First-principles data

Compound	Case	Method	Remark	Site-projected s spin magnetisation (PAW sphere) [electrons]	l = 1 projected spin population in the atom's PAW augmentation sphere [electrons]	d-orbital spin population in the atom's PAW sphere [electrons]
a-InGaZnO₄ (low density, 5.24 g/cc)	Zn atom (neighbours O at 1.92, 2.01 and 2.10 Å; H at 1.74 Å; nearest metal Zn at 2.91 Å; 1.74 Å from the defect) at an O vacancy holding one H (charge 0; as H on metal; the missing O was bonded to 2 In and 2 Zn; nearest metals In at 1.8 Å, In at 2.2 Å, Zn at 2.3 Å, Zn at 2.5 Å and Ga at 4.0 Å)	LAK on r2SCAN geometries	a learned potential made the glass; this form is never the stable one in HSE06	0.009	0.014	0.006